Relaxed structures from a DFT study of N on O's site in a stack of monoclinic HfO2(010) between Mo(110) electrodes

They can include metastable forms and reference structures, such as a clean host or a free molecule. Learned potentials proposed many of the starting structures, and made any amorphous part.

A periodic cell (Hf56Mo75NO111), relaxed in r2SCAN:
243
Lattice="10.59 0 0 -1.6816 10.0883 0 0.6864 0.2743 29.7696" pbc="T T T"
Mo 1.248 3.59 0.026
Mo 6.817 7.617 0.015
Mo 9.15 2.894 0.057
Mo 1.407 6.312 0.109
Mo 1.696 8.896 0.064
Mo 9.009 0.204 0.164
Mo 6.693 5.008 0.155
Mo 4.965 0.583 2.13
Mo 5.174 3.261 2.148
Mo 2.743 5.291 2.144
Mo 3.028 7.982 2.149
Mo 7.62 1.234 2.165
Mo -0.195 1.915 2.232
Mo 2.469 2.594 2.19
Mo 7.923 3.956 2.179
Mo -0.023 4.599 2.198
Mo 5.408 5.937 2.177
Mo 8.166 6.676 2.203
Mo 0.262 7.26 2.195
Mo 5.71 8.646 2.165
Mo 8.451 9.338 2.2
Mo 0.552 9.99 2.175
Mo 8.871 0.237 4.41
Mo 0.998 0.911 4.395
Mo 3.711 1.59 4.367
Mo 6.421 2.266 4.369
Mo 9.122 2.93 4.406
Mo 1.254 3.603 4.386
Mo 3.959 4.279 4.366
Mo 6.669 4.958 4.398
Mo 9.384 5.613 4.423
Mo 1.5 6.275 4.374
Mo 4.223 6.966 4.374
Mo 6.942 7.635 4.377
Mo -0.945 8.312 4.431
Mo 1.772 8.979 4.355
Mo 4.477 9.657 4.391
Mo 2.969 7.949 6.527
Mo 4.946 0.55 6.571
Mo 7.66 1.26 6.582
Mo 10.359 1.909 6.62
Mo 2.522 2.61 6.57
Mo 5.202 3.273 6.587
Mo 7.906 3.95 6.636
Mo 0.024 4.62 6.611
Mo 2.72 5.282 6.567
Mo 5.464 5.975 6.605
Mo 0.293 7.319 6.6
Mo 5.692 8.644 6.625
Mo 8.407 9.314 6.637
Mo 0.554 10.019 6.606
Mo 8.124 6.621 6.685
Mo 4.032 7.032 8.639
Mo 1.125 0.908 8.694
Mo 6.363 2.248 8.678
Mo 9.181 2.862 8.736
Mo 1.375 3.544 8.748
Mo 1.789 8.952 8.693
Mo 8.771 0.188 8.785
Mo 3.804 1.672 8.842
Mo 3.924 4.348 8.788
Mo 9.502 5.612 8.755
Mo -0.932 8.306 8.791
Mo 4.551 9.709 8.77
Mo 6.422 5.034 8.901
Mo 1.412 6.174 8.935
Mo 7.023 7.629 8.917
O 3.475 8.563 10.242
O 0.437 9.186 10.346
O 6.821 3.487 10.367
O 9.407 4.221 10.356
O 9.118 1.459 10.462
O 6.721 6.274 10.668
O 3.568 1.453 10.829
O 1.463 6.478 10.968
Hf 0.012 2.654 11.343
Hf 5.009 7.428 11.274
Hf 5.235 2.555 11.406
Hf -0.316 7.434 11.409
Hf 2.662 4.939 11.633
Hf 7.913 4.766 11.739
Hf 2.109 9.747 11.734
Hf 7.449 9.925 11.815
O 0.332 0.833 12.226
O 5.516 0.757 12.273
O 4.436 5.847 12.31
O 9.663 5.857 12.428
O 1.356 3.554 12.635
O 6.054 8.458 12.653
O 9.289 3.438 12.848
O 3.978 3.466 12.814
O 6.607 3.484 12.847
O 0.752 8.486 12.839
O 8.696 8.474 12.791
O 3.383 8.423 12.906
N 8.183 0.819 13.239
O 2.903 0.788 13.301
O 7.169 5.883 13.289
O 1.97 5.834 13.397
Hf 4.761 9.882 13.847
Hf 0.153 4.874 13.917
Hf 5.413 4.867 13.927
Hf -0.561 9.878 13.868
Hf 8.045 2.53 14.308
Hf 2.767 2.563 14.305
Hf 7.3 7.635 14.307
Hf 2.037 7.628 14.355
O 6.261 1.535 14.937
O 0.976 1.569 14.87
O 0.159 6.623 14.947
O 5.434 6.646 14.917
O 8.699 9.027 15.336
O 1.529 3.959 15.434
O 4.163 3.97 15.357
O 9.486 3.989 15.366
O 3.405 9.028 15.411
O 6.062 8.996 15.43
O 6.782 4.008 15.477
O 0.746 9.027 15.455
O 8.118 6.599 15.846
O 3.631 1.575 15.872
O 8.937 1.576 15.901
O 2.823 6.6 15.92
Hf 0.126 2.59 16.467
Hf 5.424 2.588 16.479
Hf -0.69 7.639 16.482
Hf 4.607 7.636 16.495
Hf 2.843 4.829 16.92
Hf 8.134 4.832 16.899
Hf 2.032 9.885 16.91
Hf 7.32 9.89 16.901
O 10.787 0.824 17.512
O 4.632 5.858 17.539
O 9.915 5.879 17.541
O 5.471 0.843 17.556
O 1.427 3.45 17.95
O 6.726 3.438 17.967
O 4.077 3.451 18.048
O 9.375 3.45 18.024
O 0.604 8.493 17.958
O 5.889 8.499 17.956
O 8.536 8.495 18.022
O 3.248 8.499 18.066
O 7.265 5.875 18.437
O 2.834 0.826 18.46
O 8.122 0.817 18.453
O 1.986 5.869 18.464
Hf 0.205 4.85 19.062
Hf 5.503 4.842 19.071
Hf -0.625 9.89 19.058
Hf 4.663 9.887 19.077
Hf 2.79 2.584 19.509
Hf 8.091 2.585 19.492
Hf 1.949 7.628 19.512
Hf 7.241 7.627 19.493
O 1.022 1.556 20.115
O 0.176 6.604 20.129
O 5.467 6.597 20.139
O 6.324 1.547 20.152
O 9.509 3.983 20.524
O 8.665 9.016 20.518
O 1.574 3.982 20.634
O 4.221 3.98 20.566
O 6.868 3.978 20.628
O 0.722 9.022 20.634
O 3.373 9.022 20.567
O 6.015 9.007 20.642
O 8.981 1.552 21.016
O 8.115 6.593 21.031
O 3.664 1.567 21.062
O 2.82 6.597 21.067
Hf 0.159 2.602 21.648
Hf 5.457 2.593 21.663
Hf -0.712 7.638 21.651
Hf 4.591 7.617 21.681
Hf 2.88 4.845 22.116
Hf 8.158 4.839 22.087
Hf 2.013 9.882 22.093
Hf 7.304 9.887 22.068
O 5.468 0.842 22.735
O 10.779 0.82 22.678
O 4.659 5.86 22.743
O 9.938 5.863 22.69
O 6.767 3.442 23.135
O 9.402 3.427 23.14
O 1.484 3.473 23.137
O 0.559 8.513 23.145
O 3.205 8.496 23.24
O 5.842 8.487 23.178
O 8.495 8.479 23.174
O 4.127 3.459 23.265
O 8.113 0.787 23.614
O 2.894 0.785 23.692
O 2.034 5.889 23.695
O 7.303 5.874 23.675
Hf 0.223 4.877 24.224
Hf -0.698 9.901 24.237
Hf 5.549 4.829 24.29
Hf 4.602 9.9 24.258
Hf 8.182 2.556 24.647
Hf 2.859 2.564 24.679
Hf 1.861 7.663 24.704
Hf 7.195 7.659 24.68
O 1.087 1.602 25.167
O 0.099 6.646 25.245
O 6.427 1.503 25.362
O 5.417 6.592 25.355
O 9.542 3.999 25.573
O 8.532 9.068 25.646
O 6.951 3.889 25.784
O 4.328 4.035 25.839
O 3.24 9.063 25.775
O 1.634 3.932 25.904
O 0.572 8.985 25.873
O 5.885 8.988 25.891
O 9.258 1.492 26.09
O 3.895 1.678 26.245
O 2.7 6.657 26.335
O 8.003 6.685 26.308
Hf 4.459 7.665 26.799
Hf 0.355 2.561 26.886
Hf 9.745 7.685 26.861
Hf 5.708 2.564 26.98
Hf 8.307 4.83 27.153
Hf 2.981 4.857 27.19
Hf 1.581 10.144 27.225
Hf 7.015 10.055 27.209
O 1.522 1.027 27.604
O 10.056 5.827 27.627
O 7.222 1.317 27.913
O 9.355 3.259 27.926
O 4.551 5.995 28.057
O 6.663 4.101 28.293
O 8.535 9.061 28.306
O 4.973 0.332 28.387
Mo 1.726 1.286 29.633
Mo 10.077 6.013 29.617
Mo 5.055 9.984 29.556
Mo 7.194 2.49 29.749
Mo 4.591 4.48 29.658
Mo 5.004 7.292 29.711
Mo -0.27 8.576 29.7
Mo 4.359 1.878 29.765

A periodic cell (Hf56Mo75NO111), relaxed in HSE06:
243
Lattice="10.59 0 0 -1.6816 10.0883 0 0.6864 0.2743 29.7696" pbc="T T T"
Mo 3.665 1.606 0.018
Mo 6.49 2.217 -0.001
Mo 6.816 7.626 0.045
Mo 9.14 2.865 0.067
Mo 1.253 3.57 0.07
Mo 1.682 8.886 0.107
Mo 9.012 0.202 0.187
Mo 6.691 4.995 0.175
Mo 1.381 6.322 0.154
Mo 4.962 0.573 2.143
Mo 7.609 1.226 2.169
Mo -0.199 1.904 2.245
Mo 2.468 2.575 2.202
Mo 5.167 3.251 2.154
Mo 7.923 3.95 2.173
Mo -0.028 4.581 2.205
Mo 2.737 5.283 2.16
Mo 5.405 5.925 2.178
Mo 8.163 6.672 2.214
Mo 0.253 7.239 2.21
Mo 3.03 7.971 2.156
Mo 5.711 8.639 2.177
Mo 8.443 9.335 2.208
Mo 0.548 9.976 2.183
Mo 1.769 8.966 4.347
Mo 8.87 0.224 4.411
Mo 0.998 0.902 4.388
Mo 3.707 1.58 4.366
Mo 6.425 2.258 4.365
Mo 9.116 2.914 4.402
Mo 1.254 3.593 4.386
Mo 3.954 4.265 4.359
Mo 6.666 4.946 4.39
Mo 9.379 5.593 4.417
Mo 1.503 6.26 4.371
Mo 4.223 6.956 4.369
Mo 6.941 7.624 4.365
Mo -0.943 8.305 4.435
Mo 4.476 9.645 4.391
Mo 2.723 5.271 6.548
Mo 2.968 7.933 6.514
Mo 4.951 0.535 6.553
Mo 7.659 1.247 6.572
Mo 10.36 1.895 6.606
Mo 2.524 2.597 6.561
Mo 5.205 3.254 6.575
Mo 7.914 3.932 6.619
Mo 0.028 4.607 6.589
Mo 5.468 5.957 6.581
Mo 0.295 7.307 6.579
Mo 5.691 8.63 6.608
Mo 8.41 9.307 6.622
Mo 0.559 10.013 6.605
Mo 8.126 6.601 6.669
Mo 4.027 7.022 8.606
Mo 8.77 0.177 8.741
Mo 1.158 0.869 8.685
Mo 6.344 2.245 8.65
Mo 9.197 2.847 8.703
Mo 1.375 3.519 8.699
Mo 3.927 4.354 8.746
Mo 9.516 5.594 8.718
Mo -0.912 8.275 8.735
Mo 1.794 8.919 8.678
Mo 4.543 9.685 8.728
Mo 3.821 1.666 8.82
Mo 6.409 5.018 8.876
Mo 1.406 6.154 8.908
Mo 7.022 7.612 8.855
O 3.5 8.525 10.192
O 6.813 3.494 10.329
O 9.388 4.211 10.317
O 0.393 9.212 10.279
O 9.133 1.454 10.413
O 6.736 6.257 10.611
O 3.571 1.471 10.795
O 1.449 6.476 10.928
Hf 5.061 7.401 11.206
Hf 0.002 2.663 11.313
Hf 5.23 2.572 11.376
Hf -0.311 7.437 11.372
Hf 2.663 4.957 11.608
Hf 7.917 4.763 11.716
Hf 2.103 9.775 11.717
Hf 7.429 9.939 11.792
O 0.298 0.856 12.225
O 5.489 0.782 12.267
O 4.428 5.874 12.294
O 9.656 5.871 12.398
O 1.343 3.577 12.604
O 6.03 8.465 12.628
O 3.969 3.488 12.792
O 6.6 3.5 12.822
O 9.279 3.454 12.827
O 0.732 8.504 12.801
O 8.674 8.498 12.773
O 3.336 8.478 12.91
N 8.155 0.831 13.207
O 7.15 5.899 13.248
O 2.878 0.803 13.266
O 1.949 5.855 13.362
Hf -0.574 9.888 13.848
Hf 4.747 9.891 13.829
Hf 0.151 4.886 13.896
Hf 5.411 4.88 13.907
Hf 8.038 2.532 14.295
Hf 2.765 2.57 14.292
Hf 2.023 7.642 14.339
Hf 7.289 7.642 14.288
O 6.268 1.538 14.937
O 0.987 1.573 14.868
O 0.159 6.629 14.936
O 5.444 6.646 14.916
O 4.165 3.972 15.343
O 8.695 9.028 15.324
O 1.53 3.962 15.414
O 9.488 3.991 15.352
O 0.742 9.03 15.436
O 3.403 9.029 15.414
O 6.058 8.998 15.416
O 6.784 4.007 15.46
O 3.639 1.578 15.848
O 8.124 6.603 15.821
O 8.946 1.579 15.878
O 2.833 6.601 15.89
Hf 0.123 2.596 16.456
Hf 5.42 2.594 16.47
Hf -0.698 7.644 16.47
Hf 4.601 7.641 16.486
Hf 2.842 4.841 16.909
Hf 8.133 4.843 16.887
Hf 2.03 9.894 16.901
Hf 7.316 9.899 16.89
O 10.77 0.836 17.516
O 4.614 5.87 17.545
O 9.899 5.891 17.542
O 5.453 0.855 17.561
O 1.422 3.466 17.941
O 0.597 8.507 17.95
O 4.071 3.465 18.041
O 6.721 3.453 17.96
O 9.369 3.465 18.016
O 5.884 8.513 17.95
O 8.529 8.51 18.015
O 3.242 8.514 18.063
O 2.818 0.837 18.444
O 8.107 0.829 18.437
O 1.97 5.881 18.446
O 7.251 5.886 18.421
Hf 0.204 4.859 19.057
Hf 5.503 4.851 19.068
Hf -0.626 9.899 19.053
Hf 4.662 9.896 19.073
Hf 2.789 2.587 19.508
Hf 8.09 2.589 19.488
Hf 1.948 7.632 19.511
Hf 7.24 7.63 19.491
O 1.036 1.558 20.125
O 0.188 6.605 20.139
O 5.481 6.598 20.15
O 6.338 1.549 20.162
O 9.513 3.981 20.523
O 8.669 9.015 20.519
O 1.578 3.98 20.634
O 4.225 3.977 20.568
O 6.871 3.976 20.628
O 0.726 9.02 20.636
O 3.378 9.02 20.569
O 6.02 9.006 20.643
O 8.994 1.554 21.007
O 8.13 6.594 21.021
O 3.68 1.566 21.052
O 2.835 6.598 21.057
Hf 0.158 2.604 21.651
Hf 5.458 2.594 21.667
Hf -0.712 7.641 21.655
Hf 4.593 7.621 21.685
Hf 8.16 4.845 22.09
Hf 2.882 4.852 22.121
Hf 2.018 9.888 22.098
Hf 7.308 9.895 22.071
O 10.769 0.829 22.695
O 9.926 5.873 22.71
O 5.459 0.851 22.754
O 4.648 5.868 22.758
O 9.401 3.439 23.144
O 1.482 3.484 23.148
O 6.766 3.453 23.142
O 0.56 8.52 23.155
O 3.206 8.509 23.246
O 5.843 8.499 23.188
O 8.495 8.492 23.179
O 4.124 3.47 23.274
O 8.111 0.796 23.616
O 2.882 0.794 23.686
O 2.022 5.898 23.69
O 7.291 5.884 23.669
Hf 0.225 4.883 24.232
Hf -0.691 9.904 24.246
Hf 5.553 4.835 24.297
Hf 4.611 9.906 24.271
Hf 2.864 2.562 24.693
Hf 8.189 2.557 24.659
Hf 1.871 7.666 24.718
Hf 7.202 7.661 24.694
O 1.1 1.597 25.19
O 0.122 6.645 25.275
O 6.452 1.504 25.386
O 5.439 6.59 25.375
O 9.555 3.99 25.585
O 8.549 9.056 25.66
O 6.96 3.891 25.793
O 3.264 9.044 25.785
O 1.651 3.917 25.93
O 4.337 4.03 25.857
O 0.589 8.99 25.89
O 5.898 8.983 25.912
O 9.258 1.489 26.117
O 3.92 1.661 26.246
O 2.733 6.64 26.329
O 8.029 6.676 26.301
Hf 4.474 7.651 26.82
Hf 0.362 2.549 26.909
Hf 9.753 7.684 26.872
Hf 5.717 2.579 26.995
Hf 8.317 4.828 27.171
Hf 2.991 4.854 27.217
Hf 6.998 10.066 27.248
Hf 1.589 10.153 27.253
O 1.537 1.026 27.632
O 10.051 5.831 27.657
O 9.379 3.272 27.946
O 7.197 1.306 27.951
O 4.55 5.987 28.092
O 6.691 4.088 28.308
O 4.963 0.299 28.45
O 8.523 9.089 28.352
Mo 10.064 6.034 29.626
Mo 5.03 9.981 29.584
Mo 1.729 1.288 29.65
Mo 4.568 4.483 29.694
Mo 5.006 7.288 29.748
Mo -0.297 8.557 29.711
